First-principles data

anti-Ruddlesden-Popper Sr4Sb2O, +2.25% shear deformation between [100] and [001] by vdW-DF2 -> energy relative to the unstrained cell 1.199 meV/atom, shear stress 0.552 GPa
Sn2Si3Ge5 (Imm2), +3% uniaxial strain along [010] by PBEsol -> energy relative to the unstrained cell 7.349 meV/atom, uniaxial stress, positive in tension 3.249 GPa
alpha-Ga2O3 (R-3c), [11-20] axis strained uniaxially by +1.2% by PET-OMAD-S (machine-learned potential) -> energy relative to the unstrained cell 1.189 meV/atom, uniaxial stress, positive in tension 3.274 GPa
wurtzite AlN (P63mc), -4.5% axial strain along [11-20] at fixed cross-section by SevenNet-l3i5 (machine-learned potential) -> energy relative to the unstrained cell 26.64 meV/atom, uniaxial stress, positive in tension -18.58 GPa
hexagonal Ti6AlSiC4 (P-6m2), [11-20] axis strained uniaxially by -2% by PET-OMAD-S (machine-learned potential) -> energy relative to the unstrained cell 4.430 meV/atom, uniaxial stress, positive in tension -5.932 GPa
monoclinic ordered Ga1.5Al0.5O3 (Cm), [010] axis strained uniaxially by +1% by PBEsol -> energy relative to the unstrained cell 0.800 meV/atom, uniaxial stress, positive in tension 2.751 GPa
Zn2PBr, sheet, +1.5% uniaxial strain along a shortest lattice vector, other dimensions held by PBEsol+D3 -> energy relative to the unstrained cell 1.693 meV/atom, uniaxial stress, positive in tension 1.049 N/m
orthorhombic CoPt2Ni (Pmmm), -4.5% (001) biaxial strain by EAM (force field) -> energy relative to the unstrained cell 44.05 meV/atom, mean in-plane stress, positive in tension -11.94 GPa
cubic KMgH3 (Pm-3m), +1.5% (001) biaxial strain by PBE -> energy relative to the unstrained cell 1.323 meV/atom, mean in-plane stress, positive in tension 1.051 GPa
rhombohedral NaNbO3 (R3m), -1.5% (0001) biaxial strain by PW91 -> energy relative to the unstrained cell 4.774 meV/atom, mean in-plane stress, positive in tension -4.085 GPa
trigonal HfZrTiN3 (P3m1), -1.5% (0001) biaxial strain by PET-OMat-S (machine-learned potential) -> energy relative to the unstrained cell 6.711 meV/atom, mean in-plane stress, positive in tension -6.489 GPa
Mo2S3Te, sheet, -3% biaxial strain in its plane by Stillinger-Weber (force field) -> energy relative to the unstrained cell 21.43 meV/atom, mean in-plane stress, positive in tension -4.083 N/m
wurtzite InP (P63mc), +3% uniaxial strain along [0001] by PBE -> energy relative to the unstrained cell 7.448 meV/atom, uniaxial stress, positive in tension 3.102 GPa
monoclinic Ag2PbO2 (C2/c), [100] axis strained uniaxially by -2% by WC -> energy relative to the unstrained cell 0.745 meV/atom, uniaxial stress, positive in tension -0.686 GPa
In2Ga2As3Sb (R3m), -1.5% uniaxial strain along [0001] by GFN1-xTB (tight binding) -> energy relative to the unstrained cell 1.459 meV/atom, uniaxial stress, positive in tension -1.142 GPa
InGa7Se8 (P3m1), -3% biaxial strain in the (0001) plane by MACE-MPA-0+D3(BJ) (machine-learned potential) -> energy relative to the unstrained cell 15.98 meV/atom, mean in-plane stress, positive in tension -3.643 GPa